{"formula": "Li2AgBiF6", "sg": "R3, No. 146", "xc": "DFT-r2SCAN", "electron band mass [mₑ]": 0.81}
{"formula": "SrPd2As2", "sg": "I4/mmm, No. 139", "case": "with the lattice vectors of SrCo2As2", "xc": "DFT-HSE06", "remark": "doubtful: it relaxed to a cell whose proportions differ from the given one's by over 8%", "theoretical VBM–CBM gap [eV]": 0.0, "measured": "unstrained SrPd2As2 (ThCr2Si2 type, collapsed tetragonal, I4/mmm): band gap = 0 eV (a metal, no gap)"}
{"formula": "Pb2Zn2Se3Te", "sg": "Pm, No. 6", "xc": "B1WC", "theoretical direct band gap [eV]": 1.752}
{"formula": "Ti4Ru", "sg": "I4/m, No. 87", "xc": "DFT-PBEsol", "lowest zone-center optical phonon frequency (negative if imaginary) [cm⁻¹]": 127.7}
{"formula": "Sn2GeSi7", "sg": "Imm2, No. 44", "xc": "PET-OMAD-S (machine-learned potential)", "formation energy [eV atom⁻¹]": 0.1}
{"formula": "CdTlAs3O6", "sg": "R3, No. 146", "xc": "r2SCAN+rVV10", "formation energy [eV atom⁻¹]": -1.2}
{"formula": "K2Na3H5", "sg": "C2/m, No. 12", "xc": "DFT-PBEsol", "theoretical direct band gap [eV]": 3.247}
{"formula": "Zn2Hg2SeTe3", "sg": "P3m1, No. 156", "case": "under biaxial strain of -0.8% in the (10-10) plane", "xc": "DFT-PBEsol", "atomic volume [A^3/atom]": 30}